Calculated properties

[LAK on r2SCAN geometries] a-Ga-Zn-O (cation ratio Ga:Zn = 1:5), Zn atom (bonded to 4 O; 3.42 Å from the defect) at interstitial H (charge -1; as H on metal; nearest metals Zn at 1.5 Å, Zn at 2.0 Å, Zn at 2.7 Å, Zn at 2.8 Å and Zn at 3.0 Å) (remark: such values missed their lab check; a learned potential made the glass; usually not the lowest form at this charge; the sign means little, as η is near 1): quadrupole coupling C_Q of ⁶⁷Zn = -21.2 MHz
[r²SCAN] a-In-Zn-O (cation ratio In:Zn = 1:2), Zn atom (neighbours O at 1.95, 1.96 and 2.02 Å; H at 1.62 Å; nearest metal Zn at 2.65 Å; 1.62 Å from the defect) at an O vacancy holding one H (charge -1; as H on metal; the missing O was bonded to 3 Zn; nearest metals Zn at 1.7 Å, Zn at 1.7 Å, Zn at 2.8 Å, Zn at 3.1 Å and In at 3.1 Å) (remark: such values missed their lab check; a learned potential made the glass; it may ionize in a larger cell; metals trap two of the electrons, and in HSE06 such forms are almost never as stable as charge +1; includes a lasting rearrangement of the glass): quadrupole coupling C_Q of ⁶⁷Zn = 18.6 MHz, field-gradient asymmetry η = 0.79
[LAK on r2SCAN geometries] a-Ga-Zn-O (cation ratio Ga:Zn = 1:2), Zn atom (bonded to 4 O at 1.87 to 2.09 Å) (the higher in coupling of 2 such), sample 3, generated by quenching, no defect introduced (remark: such values missed their lab check; a learned potential made the glass): quadrupole coupling C_Q of ⁶⁷Zn = 24.0 MHz